| Crystal | Space group | System | Theory | Remark | Result |
|---|---|---|---|---|---|
| LiZrRuP | F-43m | - | DFT (PBEsol) | - | εs 34.1 |
| Au2PdCuIn2 | P-4m2 | - | PBEsol+SOC | - | mean density of states in a window of roughly ±0.2 eV centred on EF 0.366 states/eV per atom |
| Cd5HgTe6 | P3m1 | - | DFT (PBEsol) | - | VRH shear modulus G 13.69 GPa; Hill Young's modulus EH 36.98 GPa; elastic constant C11 60.66 GPa; elastic constant C12 34.37 GPa; elastic constant C13 27.52 GPa |
| LiAuTe | F-43m | - | PET-MAD-S 1.6 (machine-learned potential) | - | mean atomic volume 22.5 Å^3/atom |
| PoTeSe4 | P2/m | - | B3PW91 | - | theoretical Eg (direct) 0.994 eV |
| ZrPt3S3Se5 | Pm | - | rev-vdW-DF2 | doubtful: the gap is so narrow that the bands may be crossed or inverted | theoretical Eg (direct) 0.413 eV |
| Zn2Si2PAs3 | C2 | +3% biaxial strain in the (001) plane, other dimensions held | evGW0@r²SCAN | - | theoretical energy band gap 1.74 eV |
| HgInPTe | R3m | - | PET-MAD-S 1.6 (machine-learned potential) | without LO-TO splitting | maximum zone-center phonon frequency (no LO-TO splitting) 297 1/cm |